DFT-r2SCAN predicts that Zr2PtGe2 (space group C2/m) has a formation energy of -0.96 eV/atom.
DFT-HSE06 predicts that UWB4 (space group Cmmm) (remark: doubtful: it includes the strain energy of another functional's geometry) has a formation energy of -0.63 eV/atom.
DFT-r2SCAN gives Rb2LiAlH6 (space group Fm-3m) a formation energy of -0.33 eV/atom.
DFT-PBEsol gives MgSiPAs (space group I212121) a formation energy of -0.35 eV/atom.
MS-B86bl predicts that an isolated sheet of ordered In0.5Ga0.5Te (space group P-3m1) (1-layer) (remark: doubtful: it includes the strain energy of another functional's geometry) has a formation energy of -0.34 eV/atom.
DFT (LDA) gives NiAgAl2 (space group P4/mmm) (remark: doubtful: it includes the strain energy of another functional's geometry) a formation energy of -0.40 eV/atom.
DFT-r2SCAN gives monoclinic ZnAs2 a formation energy of -0.23 eV/atom. Measurements on it find a formation enthalpy of -7.6 kcal/mol (298 K).
optPBE-vdW gives Pb5CdSe6 (space group C2/m) (remark: doubtful: it includes the strain energy of another functional's geometry) a formation energy of -0.58 eV/atom.